{"formula": "ordered In₀.₅Al₀.₅N", "sg": "No. 156", "case": "uniaxial strain ε = +1.5% along [0001]", "xc": "DFT (PBE)", "lattice constant a [Å]": 3.329, "cell length c [Å]": 16.69, "volumetric mass density [g/cm^3]": 5.281, "mean nearest-neighbour (NN) spacing [Å]": 1.990, "minimum distance from Al to its nearest neighbors [Å]": 1.894, "longest Al bond length in the first coordination shell [Å]": 2.007}